Q: What does PBEsol give for boundary diffusion of the substitutional-S/Al-site-vacancy pair along the Σ3 (111) symmetric tilt boundary with [1-10] tilt axis in CsCl-type RhAl (remark: not checked against measurements)?
A: The segregation energy of the defect from the RhAl lattice interior (negative = trapped at the boundary) is -2.02 eV.

Task: estimate the ωB97M-V/SMD//B3LYP-D4 result for the aqueous cleavage of the Ta-O bond of TaO(OH)2-OTaO(OH)2 (a cluster model of Ta2O5) by water (6 further explicit waters, in pure water, hydrolysis) (remark: this method missed its lab check; the metal has fewer neighbors than in many solids, so may react far more easily than its film; the metal may hold too few waters; ωB97M-V's barriers on metals are below measured ones; forms with a further bridge, which can be much lower, were left out).
Answer: gas-phase electronic term ΔE‡_gas of the Gibbs energy of activation at 25 °C 101.1 kJ/mol, implicit-solvent correction to the activation free energy at 25 °C -32.5 kJ/mol, zero-point energy contribution to the Gibbs free energy of activation at 25 °C -1.2 kJ/mol, ΔH_therm contribution to ΔG‡(25 °C) -1.7 kJ/mol and activation entropy term −TΔS‡ at 25 °C 2.2 kJ/mol

Task: estimate the HISS result for the Be_Ga–V_N center in wurtzite GaN (space group P6₃mc) (spin magnetic moments of 0 and 1 μB in charge states +2 and +1, respectively) (remark: one charge is never the lowest (negative U); such barriers missed their lab check, and real ones can be far lower).
Answer: Marcus barrier for electron capture in charge state +2 0.46 eV, classical activation energy for hole capture at charge +1, from the CC diagram 0.08 eV and Marcus barrier for hole capture in charge state +1 0.07 eV

Task: estimate the RPBE result for Cu substituting for Si at the coincidence interface of Si-terminated CoSi2(111) with N-terminated WC-type TaN(0001) (one solute atom per 0.86 nm², matched at 7:12 surface cells, rotated by 10.9°, TaN strained by -2.2% and -2.2%) (remark: the same calculation in r2SCAN missed its lab check; an idealized interface, with no sites tried inside the TaN; a lower structure may exist; the clean interface may be only metastable; the conductor would break within itself first; the fracture surfaces are metastable).
Answer: change in ideal work of separation per segregant atom, Rice-Wang thermodynamic model, segregant on the CoSi₂ fracture surface (negative if embrittling) 0.82 eV

Q: What does HSE06 on r2SCAN geometries give for heavily silicon-doped GaP (F-43m, 1.5×10²¹ dopant atoms/cm³ on 6.25% of the phosphorus sites) (neutral dopants in a periodic supercell, undoped r2SCAN lattice parameters, without SOC) (remark: not checked against measurements)?
A: The doping-induced shift of the lowest VBM-derived level is -0.807 eV, the SW of the lowest VBM sublevel is 10 %, the dopant-induced energy shift of the second-lowest-lying state split from the valence-band edge is 0.283 eV and the spectral weight of the second-lowest VBM-derived level is 89 %.

Task: estimate the optB88-vdW//rev-vdW-DF2 result for adsorbed CH₂CH₂OH on the ruthenium (0001) surface already bearing 1.9 methylcyclopentadienyl groups per square nanometer (surface cell area 1.59 nm²) (remark: the same calculation in rev-vdW-DF2 missed its lab check on clean surfaces; the clean surface's cell may differ in width).
Answer: change in E_ads with respect to the pristine surface (positive = less strongly bound) 0.16 eV

Task: estimate the LAK + defect scattering theory result for the Reᵢ–V_Co center in CoSi₂ (space group Fm-3m) (in a hole beside the vacant site) (remark: not checked against measurements).
Answer: dilute-limit defect resistivity per at.% 22.9 μΩ cm per at.%

Q: What does r²SCAN give for the Co_Ge defect in hexagonal GeO₂ (remark: this charge state isn't settled)?
A: The minimum Co–O interatomic distance in charge state -1 is 1.83 Å, the Co displacement from the ideal lattice site, charge state -1 is 0.06 Å, the minimum Co–O interatomic distance in charge state -2 is 1.93 Å and the Co displacement from the ideal lattice site, charge state -2 is 0.11 Å.